Computed values

| Crystal | Space group | Case | Theory | Electronic DOS in a window of about ±0.4 eV centered on the Fermi energy [states/eV per atom] |
|---|---|---|---|---|
| InB2As3 | P-3m1 | at 4.5 GPa | PBEsol+SOC | 0.353 |